| Compound | Symmetry | Theory | Result |
|---|---|---|---|
| MgIrZnSi | P63mc | DFT-r2SCAN | interband ε2 (0.5 eV) 5.9; interband ε2 (0.75 eV) 9.3; interband ε2 (1 eV) 6.3; interband ε2 (1.25 eV) 8.5; interband ε2 (1.5 eV) 12; interband ε2 (2 eV) 12 |
| ScHf2InN | P4/mmm | DFT-r2SCAN | interband ε2 (3 eV) 18; interband ε2 (5 eV) 8.8 |
| Sr₂Au₃Sn₄Ge | P4̄m2 | DFT-r2SCAN | interband ε2 (0.5 eV) 109; interband ε2 (0.75 eV) 57; interband ε2 (1 eV) 31; interband ε2 (1.25 eV) 20; interband ε2 (1.5 eV) 15; interband ε2 (2 eV) 17 |
| LiRuSn₄ | I4/mcm | DFT-r2SCAN | interband ε2 (0.5 eV) 31; interband ε2 (0.75 eV) 19; interband ε2 (1 eV) 16; interband ε2 (1.25 eV) 22; interband ε2 (1.5 eV) 24; interband ε2 (2 eV) 23 |
| Au₂ZnGa₈ | C2/m | DFT-r2SCAN | interband ε2 (3 eV) 16; interband ε2 (5 eV) 3.5 |
| Sr₂RuGa₃ | P6₃/mmc | DFT-r2SCAN | interband ε2 (3 eV) 10; interband ε2 (5 eV) 7.0 |
| Sr2PdAg2 | C2/m | DFT-r2SCAN | interband ε2 (0.5 eV) 54; interband ε2 (0.75 eV) 30; interband ε2 (1 eV) 21; interband ε2 (1.25 eV) 15; interband ε2 (1.5 eV) 15; interband ε2 (2 eV) 12 |
| C40 niobium disilicide | - | DFT-r2SCAN | interband ε2 (0.5 eV) 37; interband ε2 (0.75 eV) 11; interband ε2 (1 eV) 11; interband ε2 (1.25 eV) 13; interband ε2 (1.5 eV) 17; interband ε2 (2 eV) 17 |
| Pd₇SnSb₂Te₂ | I4/mmm | DFT-r2SCAN | interband ε2 (3 eV) 8.1; interband ε2 (5 eV) 5.6 |
| Zr₄Rh₇Ga₆ | Im3̄m | DFT-r2SCAN | interband ε2 (0.5 eV) 44; interband ε2 (0.75 eV) 23; interband ε2 (1 eV) 24; interband ε2 (1.25 eV) 23; interband ε2 (1.5 eV) 29; interband ε2 (2 eV) 25 |
| LaRuZn | P2₁/c | DFT-r2SCAN | interband ε2 (3 eV) 18; interband ε2 (5 eV) 6.7 |
| BaSrCa₂Pt | P4/mmm | DFT-r2SCAN | interband ε2 (0.5 eV) 28; interband ε2 (0.75 eV) 33; interband ε2 (1 eV) 33; interband ε2 (1.25 eV) 20; interband ε2 (1.5 eV) 15; interband ε2 (2 eV) 6.8 |